{"formula": "Ag3Al", "sg": "C2/m", "xc": "DFT-r2SCAN", "E_f [eV per atom]": 0.0}
{"formula": "Mn4FePtNi4", "case": "(110) film, about 9 Å thick (on the ordered crystal's own axes), with Pd for the outermost Mn", "xc": "DFT-r2SCAN", "density of states N(E) averaged over approximately EF ± 0.2 eV [states/eV per atom]": 0.436, "largest on-site spin moment [μ_B]": 4.002}
{"formula": "ZrNi2Si", "sg": "P63/mmc", "case": "(10-10) surface, 10.2 Å film", "xc": "DFT-PBEsol", "surface energy per unit area [J/m2]": 2.8}
{"formula": "Bi2SSe2 (010) surface", "sg": "Pnma", "case": "8.1 Å slab", "xc": "DFT-HSE06", "calculated direct gap Eg,dir [eV]": 2.338}
{"formula": "Ru3PtNi2", "sg": "Pmma", "case": "(100) surface, 5.6 Å film", "xc": "SOGGA", "work function Φ [eV]": 4.9}
{"formula": "Nb2V3Fe (10-10) surface", "sg": "P63/mmc", "case": "4.3 Å slab", "xc": "DFT-PBEsol", "surface energy per unit area [J/m2]": 3.0}
{"formula": "LaY4 (10-11) surface", "sg": "R-3m", "case": "9.2 Å slab", "xc": "DFT-HSE06", "remark": "doubtful: it includes the strain energy of another functional's geometry", "surface energy per unit area [J/m2]": 1.0}
{"formula": "Ba2ScPbO6", "sg": "Fm-3m", "case": "neutral scandium monovacancy, 40 atoms/cell", "xc": "DFT-r2SCAN", "remark": "doubtful: the average over energy may be far from the value at the Fermi level itself, and can even change the other way", "density of states N(E) averaged over approximately EF ± 0.4 eV [states/eV per atom]": 0.851}